Simulation summary

Co(CH₂CHCH₂)(CO)₃(a) → Co(CO)₃(a) + CH₂CHCH₂(a) on the cobalt (0001) surface by optB88-vdW//rev-vdW-DF2 (remark: this method puts whole depositions too far uphill; a ligand is bound by another atom than usual) → reaction energy with each species adsorbed separately -0.45 eV